formula & space group & method & remark & ΔE_mix vs. F-43m NbMnNiAl and F-43m NbMnNiGa [meV atom⁻¹] \\
\hline
Ga3AlNi4Mn4Nb4 & P-43m, no. 215 & r2SCAN-L & doubtful: it includes the strain energy of another functional's geometry & -0.181 \\